First-principles data

crystal & space group & functional & result \\
\hline
ScIrPtZn & Pmmm & DFT-r2SCAN & field gradient Vzz (Sc) -1.86 ×10²¹ V/m²; field gradient's asymmetry (Sc) 0.90; quadrupole coupling size (Sc) 9.89 MHz; highest NQR line (Sc) 1.93 MHz; field gradient Vzz (Zn) 1.52 ×10²¹ V/m²; field gradient's asymmetry (Zn) 0.06 \\
La₂Ga₃Ge & P6̄m2 & DFT-r2SCAN & absorption of a small sphere in water (400 to 700 nm) 15 μm²/μm³; absorption of a small sphere in water (700 to 1350 nm) 4.3 μm²/μm³ \\
Rb₃CaZn₂F₉ & P3̄m1 & DFT-r2SCAN & shear modulus 35.4 GPa; Young's modulus 91.2 GPa; Poisson ratio 0.29; density 4.42 g/cm³; hydrostatic bulk modulus 71.8 GPa; universal anisotropy index 0.05 \\
Y₂Pt₅Cu₂Ga & P4/mbm & DFT-r2SCAN & plasma frequency 3.18 eV; rms Fermi velocity 4.90 ×10⁵ m/s; resistivity times mean free path 26.2 ×10⁻¹⁶ Ω m²; lowest plasma frequency 2.26 eV; highest plasma frequency 4.48 eV; resistivity times mean free path along best axis 14.5 ×10⁻¹⁶ Ω m² \\